Calculated properties

Formula; Symmetry; Theory; States at the Fermi level [per eV per atom]
ScO; R3̄m, #166; r²SCAN; 0.17